## VMnIr2 (P4/mmm, no. 123), neutral Ir antisite on the vanadium site, pure-element reservoirs, 32-atom supercell
DFT (PBEsol) results
remark: doubtful
formation energy: 1.32 eV

## HfZrCoNi (Amm2, no. 38), (110) surface plane, film thickness 7.6 Å
r2SCAN meta-GGA results
density of states within about 0.2 eV of the Fermi level: 0.836 states/eV per atom

## Hf2Ru6C (Fm-3m), (111) surface, 4.6 Å film
DFT (PBEsol) results
surface energy: 2.82 J/m²

## MnIr3 (Pm-3m), (111) surface, 6.5 Å film
HSE06 hybrid DFT results
remark: doubtful: it includes the strain energy of another functional's geometry
surface energy: 2.08 J/m²

## CrMnAs (P4/nmm, no. 129), Mg dopant on a Mn site, on 1 of 8 sublattice sites
PBEsol+DMFT results
largest lasting moment of a d shell in the paramagnet: 2.891 μB
largest instantaneous moment of a d shell: 3.226 μB

## InGaAlN3 (P3m1), neutral Al-on-Ga antisite, 24-atom cell, from the pure elements
MACE-MPA-0 (machine-learned potential) results
formation energy: -1.82 eV

## Mg3Hf2TiN6 (C2/m, no. 12), (100) surface plane, film thickness 19.8 Å
DFT (PBEsol) results
theoretical smallest direct gap: 0.815 eV

## Sc6Rh5Ge (Immm, no. 71), (001) surface plane, film thickness 13.7 Å
DFT-LDA results
density of states within about 0.2 eV of the Fermi level: 0.567 states/eV per atom

## Cs2In2As2O (C2/m, no. 12), (010) surface plane, film thickness 10.8 Å
HSE06 hybrid DFT results
electron affinity: 2.63 eV

## MAX-phase Mo2GaC, W dopant on a Mo site, on 1 of 16 sublattice sites
HSE06 hybrid DFT results
substitution energy: 0.41 eV

## YCoSn (Pnma), (100) surface, 7.2 Å film
HSE06 hybrid DFT results
remark: doubtful
electron affinity: 4.14 eV

## NbV2Ir5 (Amm2, no. 38)
revTPSS results
remark: doubtful: it includes the strain energy of another functional's geometry
formation energy: -0.48 eV per atom

## Sc4AgZn (P4/mmm, no. 123)
TM results
remark: doubtful: it includes the strain energy of another functional's geometry
formation energy: -0.16 eV per atom

## Hf3TiO8 (Pm), N substituting for O (site 4 of 8), 1 in 32
MACE-MPA-0 (machine-learned potential) results
substitution energy: 4.29 eV

## CsHg2GaTe4 (I222, no. 23)
HSEsol results
theoretical band gap: 1.99 eV

## IrAsTe (Pmn21, no. 31), (100) surface plane, film thickness 5.9 Å
r2SCAN meta-GGA results
surface energy: 1.40 J/m²

## TiTaWAl (P4mm, no. 99), (110) surface plane, film thickness 11.5 Å
r2SCAN+SOC results
surface energy: 2.47 J/m²

## CaAg2GaS4 (I-42m), (100) surface, 13.6 Å film
r2SCAN meta-GGA results
surface energy: 0.42 J/m²

## Zr3TiWSi3 (P-6c2, no. 188)
r2SCAN-L results
density of states within about 0.4 eV of the Fermi level: 0.601 states/eV per atom

## Sr2MgAu (P4/mmm, no. 123)
DFT (PBEsol) results
remark: without LO-TO splitting
highest zone-center phonon frequency: 161 cm⁻¹

## Mg4ScZn5 (P4/mmm, no. 123), neutral Zn antisite on the Sc site, supercell of 40 atoms
DFT (PBEsol) results
density of states within about 0.4 eV of the Fermi level: 0.379 states/eV per atom

## CaMgAl4 (F-43m, no. 216), Sr dopant on a Ca site, on 1 of 8 sublattice sites
OFR2 results
remark: doubtful
density of states within about 0.4 eV of the Fermi level: 0.520 states/eV per atom

## Pd3InAs (P1), neutral Pd vacancy (site 6 of 6), 30-atom cell
optB88-vdW results
density of states within about 0.4 eV of the Fermi level: 0.414 states/eV per atom

## BaMgAsH (P4/nmm, no. 129), (101) surface plane, film thickness 11.9 Å
r2SCAN+D3(BJ) results
ionization potential: 4.81 eV

## Cd4TeS2Se (Cm)
PET-OMat-S (machine-learned potential) results
volume: 29.5 Å³ per atom

## Co2Cu2Al (I4/mmm, no. 139), (001) surface plane, film thickness 14.2 Å
DFT (PBEsol) results
density of states within about 0.2 eV of the Fermi level: 1.111 states/eV per atom
spin polarisation near the Fermi level: -67.59 %
largest spin moment on one atom: 0.812 μB

## HfTiSe2Te2 (P3m1), P substituting for Te (site 2 of 4), 1 in 12
PET-MAD-S 1.6 (machine-learned potential) results
remark: doubtful: it includes the strain energy of another functional's geometry
substitution energy: 0.92 eV

## Hf2S (P63/mmc, no. 194)
SG4 results
density of states within about 0.4 eV of the Fermi level: 0.463 states/eV per atom

## MgAuSb, thin (110)-oriented layer, approximately 11 Å thick, indexed in the unit cell of the ordered structure
TASK results
density of states within about 0.2 eV of the Fermi level: 0.167 states/eV per atom

## Hf2Ti2Al3 (Cmmm, no. 65)
DFT (PBEsol) results
volume: 17.3 Å³ per atom

## Ba2Au (Fd-3m, no. 227)
r2SCAN meta-GGA results
lattice constant a: 13.44 Å
density: 5.162 g/cm³
mean distance to the nearest neighbour: 3.268 Å
shortest distance between two atoms: 3.268 Å

## FePt2Ni (P4/mmm, no. 123), Cd dopant on a Ni site, on 1 of 8 sublattice sites
r2SCAN meta-GGA results
density of states within about 0.4 eV of the Fermi level: 0.638 states/eV per atom
spin polarisation near the Fermi level: -59.92 %
largest spin moment on one atom: 3.509 μB